Formula, Symmetry, Case, Method, Remark, Result
the aqueous cleavage of the Ga-O bond of Ga(OH)2(H2O)-OGa(OH)2(H2O) (a cluster model of Ga2O3) by H2SO4, -, "3 further explicit waters, etchant at 1 mol/L, its parts already together, an alternative to the lowest path found, a path on which the metal first binds the new group", ωB97M-V/SMD//B3LYP-D4, "this method missed its lab check; the metal has fewer neighbors than in many solids, so may react far more easily than its film; the metal may hold too few waters; ωB97M-V's barriers on metals are below measured ones; forms with a further bridge, which can be much lower, were left out", ΔG‡ at 25 °C (maximum rise in G from the reactants or any prior minimum) 62.2 kJ mol⁻¹
ordered Hf0.5Zr0.5O2, "Pc, #7", "missing oxygen atom next to a strontium atom occupying a hafnium lattice site, polar orthorhombic phase, Hf and Zr in alternate (001) planes, charge -1, spin 1/2, on the O site with 2 Hf and 1 Zr at a mean 2.11 Å, about C1 symmetry, nucleus: Sr with 7 O at 2.33 to 2.89 Å, part of the defect, 3.67 Å from the atom with the most spin", HSE06 hybrid DFT, the isotropic part lacks core polarization, a_iso(⁸⁷Sr) -58.3 MHz; axial hyperfine constant b(⁸⁷Sr) (with A∥ = a + 2b) -6.55 MHz
single As-for-Ta substitution 0.6 Å deep in the N-terminated ε-TaN(10-11) slab, -, As does not stay on-site when relaxed, RPBE on rescaled rev-vdW-DF2 geometries, "the same calculation in rev-vdW-DF2 missed its lab check on pure metals; metastable, as the impurity lies lower away from the site", "substitutional impurity formation energy (μ_As set by gaseous AsH3 minus 3/2 H2, μ_Ta by bulk solid Ta) 1.06 eV"
a Si dangling bond (backed by three C) near the interface of Al2O3 on 4H-SiC(0001), -, "0.9 Å into the 4H-SiC from interface 1, the Si face, (0001), of 4H-SiC against Al2O3, total charge 0, reaction: Si-H + H′2 → Si-H′ + HH′", HSE06 + transition-state theory with a kT/h prefactor, one path at one site in one model; this method missed its lab check, "common logarithm of the forward rate coefficient in s⁻¹, with zero-point correction, at 125 °C -9.5; common logarithm of the forward rate coefficient in s⁻¹, with zero-point correction, at 400 °C -0.1; log10 kr (s⁻¹, ZPE-corrected, T = 125 °C) -9.4; log10 kr (s⁻¹, ZPE-corrected, T = 400 °C) -0.1"